First-principles data

Within DFT (PBE), cubic Fe6OsLu4Ge6 [Im-3m] is found to have a formation energy from the elements of -0.4 eV atom⁻¹.
cubic TaSi3Ge4 [P-43m] was studied in SevenNet-0 (machine-learned potential), where its formation energy from the elements equals 0.3 eV atom⁻¹.
trigonal AlScYN3 [P3m1] was studied in DFT (PBE), where its formation energy from the elements equals -1.5 eV atom⁻¹.
Within revTPSS, orthorhombic Ti3TaSi4 [Pmmm] (remark: doubtful: it includes the strain energy of another functional's geometry) is found to have a formation energy from the elements of -0.6 eV atom⁻¹.
RbNaO8Br2 [R3m] was studied in PBE+D3(BJ) (remark: doubtful), where its formation energy from the elements equals -0.4 eV atom⁻¹.
Within DFT (r2SCAN), YSc2InN4 [I-4m2] is found to have a formation energy from the elements of -1.5 eV atom⁻¹.
HfTaNbC3 [P-3m1] (P-3m1 order with 33% unlike pairs) was studied in PET-OMat-S (machine-learned potential), where its formation energy from the elements equals -0.8 eV atom⁻¹.
Within DFT-LDA, SnGeTe4 [Cmc21] is found to have a formation energy from the elements of -0.1 eV atom⁻¹.
Within DFT (r2SCAN), hexagonal Ru3ThSi2 [P6/mmm] is found to have a formation energy from the elements of -0.8 eV atom⁻¹.
Within DFT-LDA, monoclinic SnZrSe4 [P2/m] is found to have a formation energy from the elements of -0.8 eV atom⁻¹.
Within DFT (r2SCAN), Sn2ZrMo2S10 [P-3m1] (remark: doubtful: it includes the strain energy of another functional's geometry) is found to have a formation energy from the elements of -0.8 eV atom⁻¹.
HfSnSO [P3m1] was studied in DFT-LDA, where its formation energy from the elements equals -1.8 eV atom⁻¹.
Within PET-OMat-S (machine-learned potential), L12 Al3Ti is found to have a formation energy from the elements of -0.4 eV atom⁻¹. Experimentally, Al3Ti (γ, I4/mmm) has a formation enthalpy of -142.3 kJ/mol.
Within RPBE, rhombohedral Ta3Hf2C5 [R-3m] is found to have a formation energy from the elements of -0.8 eV atom⁻¹.
monoclinic KHSO4 [P21/c] was studied in LAK (remark: doubtful: it includes the strain energy of another functional's geometry), where its formation energy from the elements equals -1.7 eV atom⁻¹. Experiment gives KHSO4 (Pbca) a formation enthalpy of -1158 kJ/mol, or -1.715 eV/atom (298.15 K).
Within DFT (PBE), orthorhombic VHoBa2Te5 [Cmc21] is found to have a formation energy from the elements of -1.5 eV atom⁻¹.
K5AgSe3 [P-62m] was studied in DFT (PBEsol), where its formation energy from the elements equals -0.8 eV atom⁻¹.
Within DFT (PBEsol), hexagonal CuCsBr3 [P63/mmc] is found to have a formation energy from the elements of -1.0 eV atom⁻¹.
Within PET-MAD-S 1.6 (machine-learned potential), trigonal Sn3S2Te [P-3m1] is found to have a formation energy from the elements of -0.4 eV atom⁻¹.
Within PBE+U, orthorhombic InV2O5 [Pmmn] is found to have a formation energy from the elements of -2.2 eV atom⁻¹.
Within optB88-vdW, Ge2Sb2Se2Te3 [Cm] (remark: doubtful: it includes the strain energy of another functional's geometry) is found to have a formation energy from the elements of -0.1 eV atom⁻¹.
Within PBE+D3(BJ), GeSSe [P3m1] is found to have a formation energy from the elements of -0.2 eV atom⁻¹.
Within vdW-DF-cx, orthorhombic Sn2TeSe [Pmc21] (remark: doubtful: it includes the strain energy of another functional's geometry) is found to have a formation energy from the elements of -0.4 eV atom⁻¹.
cubic Fe4ZrY [F-43m] was studied in DFT (r2SCAN) (remark: doubtful: it includes the strain energy of another functional's geometry), where its formation energy from the elements equals -0.1 eV atom⁻¹.
hexagonal Ga2Al2Pd7 [P-6m2] was studied in DFT (PBE), where its formation energy from the elements equals -0.6 eV atom⁻¹.
Within PET-OMat-S (machine-learned potential), WNb [Pm-3m] is found to have a formation energy from the elements of 0.0 eV atom⁻¹.
Ni4SeTe3 [P-6m2] was studied in DFT (PBE), where its formation energy from the elements equals -0.2 eV atom⁻¹.
cubic Zn3ScB [Pm-3m] was studied in PET-MAD-S 1.6 (machine-learned potential), where its formation energy from the elements equals 0.1 eV atom⁻¹.
tetragonal W2SrBaO6 [P4/mmm] was studied in DFT (PBEsol), where its formation energy from the elements equals -2.5 eV atom⁻¹.
Within PBE+U, hexagonal Mn2Gd3C6 [P63/m] is found to have a formation energy from the elements of -0.2 eV atom⁻¹.
Within PBE+D4, orthorhombic Al3P2As [Imm2] is found to have a formation energy from the elements of -0.6 eV atom⁻¹.
hexagonal Au2PtAg [P-6m2] was studied in MACE-MPA-0 (machine-learned potential), where its formation energy from the elements equals 0.0 eV atom⁻¹.